DFT results

| crystal | space group | method | result |
|---|---|---|---|
| hexagonal Zr5Ir3 | P63/mcm, no. 193 | r²SCAN | sum of the 0 K compliance matrix elements S11 and S12 3.55 1/TPa; s13(0 K) -1.91 1/TPa; s33(0 K) 6.67 1/TPa |
| orthorhombic ScFe6Ga6 | Immm, no. 71 | r²SCAN | s11(0 K) 4.76 1/TPa; s22(0 K) 4.03 1/TPa; s33(0 K) 4.52 1/TPa; s12(0 K) -0.59 1/TPa; s13(0 K) -1.37 1/TPa; s23(0 K) -0.43 1/TPa |
| tetragonal CaCo2Si2 | I4/mmm, no. 139 | r²SCAN | sum of the 0 K compliance matrix elements S11 and S12 3.75 1/TPa; s13(0 K) -1.50 1/TPa; s33(0 K) 7.34 1/TPa |
| α-Bi2Se3 | - | r2SCAN+rVV10 | sum of the 0 K compliance matrix elements S11 and S12 11.3 1/TPa; s13(0 K) -6.20 1/TPa; s33(0 K) 35.6 1/TPa |